PBEsol on HSE06 geometries run on alpha-Al₂O₃, Sc_Al defect, charge -1, spin 1/2, about C1 symmetry, nucleus: Sc with 6 O at 2.04 to 2.19 Å, part of the defect and with the most spin (remark: transition-metal guests' couplings missed their lab check; the orbital term is left out, and may be large) finished: isotropic ⁴⁵Sc hyperfine coupling constant A_iso = 12.5 MHz, anisotropic hyperfine constant b of ⁴⁵Sc (A∥ = a + 2b) = 27.7 MHz
HSE06 run on HfZrO4 in Pc, Sc on Hf's site, polar orthorhombic phase, Hf and Zr in alternate (001) planes, charge 0, spin 1/2, about C1 symmetry, nucleus: Sc with 7 O at 2.11 to 2.32 Å, part of the defect, 2.16 Å from the atom with the most spin (remark: transition-metal guests' couplings missed their lab check; a lower, rearranged state exists) finished: isotropic ⁴⁵Sc hyperfine coupling constant A_iso = -14.7 MHz, anisotropic hyperfine constant b of ⁴⁵Sc (A∥ = a + 2b) = -0.29 MHz
PBEsol on HSE06 geometries run on 4H-SiC in P63mc, Cl on C's site next to Sc on Si's site, 4H polytype, charge +1, spin 1/2, on the quasi-cubic site of C and the quasi-cubic site of Si, about Cs symmetry, nucleus: Sc with 4 C at 2.06 to 2.36 Å and 1 Cl at 2.49 Å, part of the defect, 4.11 Å from the atom with the most spin (remark: transition-metal guests' couplings missed their lab check) finished: isotropic ⁴⁵Sc hyperfine coupling constant A_iso = 1.23 MHz, anisotropic hyperfine constant b of ⁴⁵Sc (A∥ = a + 2b) = 0.65 MHz
DD-PBE0 on HSE06 geometries run on HfO2 in Pca21, F on O's site next to Sc on Hf's site, charge -1, spin 1/2, on the O site with 3 Hf at a mean 2.10 Å, about C1 symmetry, nucleus: Sc with 6 O at 2.11 to 2.36 Å and 1 F at 2.14 Å, part of the defect, 3.89 Å from the atom with the most spin (remark: transition-metal guests' couplings missed their lab check; this charge is never the stable one; the electron may be partly the host's own) finished: isotropic ⁴⁵Sc hyperfine coupling constant A_iso = -2.43 MHz, anisotropic hyperfine constant b of ⁴⁵Sc (A∥ = a + 2b) = -0.65 MHz
HSE06 run on rutile O₂Sn in P4₂/mnm, #136, Sc_Sn defect, charge +1, spin 1, about C2v symmetry, nucleus: Sc with 6 O at 2.01 to 2.27 Å, part of the defect, 2.27 Å from the atom with the most spin (remark: transition-metal guests' couplings missed their lab check) finished: isotropic ⁴⁵Sc hyperfine coupling constant A_iso = -10.7 MHz, anisotropic hyperfine constant b of ⁴⁵Sc (A∥ = a + 2b) = -0.24 MHz
PBEsol on HSE06 geometries run on wurtzite AlN in P6₃mc, #186, Ge_Al-Sc_Al pair, charge 0, spin 1/2, about C1 symmetry, nucleus: Sc with 4 N at 2.05 to 2.10 Å, part of the defect, 2.86 Å from the atom with the most spin (remark: transition-metal guests' couplings missed their lab check; this charge is never the stable one) finished: isotropic ⁴⁵Sc hyperfine coupling constant A_iso = 22.6 MHz, anisotropic hyperfine constant b of ⁴⁵Sc (A∥ = a + 2b) = 19.6 MHz